Task: estimate the r2SCAN+rVV10, from the Fermi surface result for SrHg3 (P6_3/mmc).
Answer: mean plasma frequency 5.19 eV

Q: What does r2SCAN+rVV10, from the Fermi surface give for Ti2In12N (P-3m1)?
A: The mean plasma frequency is 6.03 eV.

Task: estimate the r2SCAN, from the Fermi surface result for Ba3Ir2B2 (I4/mcm).
Answer: mean plasma frequency 2.31 eV

Task: estimate the r2SCAN+rVV10, from the Fermi surface result for Rh3Ga5 (P-1).
Answer: mean plasma frequency 1.84 eV

Q: What does r2SCAN, from the Fermi surface give for Ni3P (I-4)?
A: The mean plasma frequency is 2.67 eV.

Q: What does r2SCAN, from the Fermi surface give for nickel diantimonide (NiSb2) (Pa-3)?
A: The mean plasma frequency is 2.69 eV.

Task: estimate the r2SCAN, from the Fermi surface result for Zr2Rh (I4/mcm).
Answer: mean plasma frequency 3.59 eV

Task: estimate the PBEsol, from the Fermi surface result for CsPd5SbS2 (P4/mmm).
Answer: mean plasma frequency 3.43 eV

Q: What does r2SCAN, from the Fermi surface give for Zr3Fe8In (P-4m2)?
A: The mean plasma frequency is 2.37 eV.

Q: What does r2SCAN+rVV10, from the Fermi surface give for Hf2BCl2 (R-3m)?
A: The mean plasma frequency is 4.01 eV.

Task: estimate the r2SCAN+rVV10, from the Fermi surface result for La6B2N7 (C2/m).
Answer: mean plasma frequency 1.47 eV

Q: What does r2SCAN+rVV10, from the Fermi surface give for Sr2Hg2Te (R-3m)?
A: The mean plasma frequency is 2.98 eV.

Q: What does r2SCAN, from the Fermi surface give for LaPdP (P6_3/mmc)?
A: The mean plasma frequency is 1.58 eV.

Task: estimate the r2SCAN+rVV10, from the Fermi surface result for LaZnSn (P6_3/mmc).
Answer: mean plasma frequency 1.64 eV

Q: What does r2SCAN+rVV10, from the Fermi surface give for PdPtAs4 (P2_1/c)?
A: The mean plasma frequency is 0.93 eV.

Task: estimate the r2SCAN, from the Fermi surface result for YThPt2Ge4 (Immm).
Answer: mean plasma frequency 2.94 eV